Computed values

Q: What does HSE06 give for Gd4N2S3 (space group C2/m)?
A: The calculated band gap is 2.2 eV.

Task: estimate the HSEsol result for the magnesium cadmium tin telluride Mg4Cd11SnTe16 (space group I-42m).
Answer: calculated band gap 1.2 eV